Compound & Symmetry & Case & Method & Result \\
\hline
GeSb2Te4 & R-3m & (10-11) surface, 7.3 Å film & PET-OMAD-S (machine-learned potential) & surface energy 0.28 J/m2 \\
Sn2PbGe3Se6 & - & sheet & GGA-PBE & formation energy -0.29 eV/atom \\